Within r2SCAN+rVV10, monoclinic CoNiS4 (#10) is found to have an interband part of Im ε(ω) at a photon energy of 3 eV of 14 and an interband part of Im ε(ω) at a photon energy of 5 eV of 4.8.

tetragonal AuMoTi2 (#123) was studied in r2SCAN, where its interband part of Im ε(ω) at a photon energy of 3 eV equals 20 and its interband part of Im ε(ω) at a photon energy of 5 eV equals 10.

CaYAg6 (Pm-3) was studied in r2SCAN, where its interband part of Im ε(ω) at a photon energy of 3 eV equals 9.6 and its interband part of Im ε(ω) at a photon energy of 5 eV equals 3.4.

Within r2SCAN, cubic InZnY2 (#225) is found to have an interband part of Im ε(ω) at a photon energy of 3 eV of 15 and an interband part of Im ε(ω) at a photon energy of 5 eV of 5.1.

Within r2SCAN, Ba2CuZn6Ga (R-3m) is found to have an interband part of Im ε(ω) at a photon energy of 3 eV of 11 and an interband part of Im ε(ω) at a photon energy of 5 eV of 4.4.

Within r2SCAN+rVV10, monoclinic MoNb2Se6 (#12) is found to have an interband part of Im ε(ω) at a photon energy of 3 eV of 7.4 and an interband part of Im ε(ω) at a photon energy of 5 eV of 13.

Within r2SCAN, cubic GaMnFe2 (#216) is found to have an interband part of Im ε(ω) at a photon energy of 3 eV of 13 and an interband part of Im ε(ω) at a photon energy of 5 eV of 6.8.

Within r2SCAN, trigonal Ga2AgSc3 (#164) is found to have an interband part of Im ε(ω) at a photon energy of 3 eV of 13 and an interband part of Im ε(ω) at a photon energy of 5 eV of 8.6.

Within r2SCAN, Ca3Pd4 (R-3) is found to have an interband part of Im ε(ω) at a photon energy of 3 eV of 8.5 and an interband part of Im ε(ω) at a photon energy of 5 eV of 4.5.

Within r2SCAN, LaMgAg (P-62m) is found to have an interband part of Im ε(ω) at a photon energy of 3 eV of 7.1 and an interband part of Im ε(ω) at a photon energy of 5 eV of 4.8.

Within r2SCAN+rVV10, monoclinic Ta2TiSe6 (#12) is found to have an interband part of Im ε(ω) at a photon energy of 0.5 eV of 16, an interband part of Im ε(ω) at a photon energy of 0.75 eV of 10, an interband part of Im ε(ω) at a photon energy of 1 eV of 11, an interband part of Im ε(ω) at a photon energy of 1.25 eV of 13, an interband part of Im ε(ω) at a photon energy of 1.5 eV of 12 and an interband part of Im ε(ω) at a photon energy of 2 eV of 4.9.

Within r2SCAN, tetragonal Ga3OsSc4 (#123) is found to have an interband part of Im ε(ω) at a photon energy of 0.5 eV of 12, an interband part of Im ε(ω) at a photon energy of 0.75 eV of 6.4, an interband part of Im ε(ω) at a photon energy of 1 eV of 14, an interband part of Im ε(ω) at a photon energy of 1.25 eV of 23, an interband part of Im ε(ω) at a photon energy of 1.5 eV of 30 and an interband part of Im ε(ω) at a photon energy of 2 eV of 29.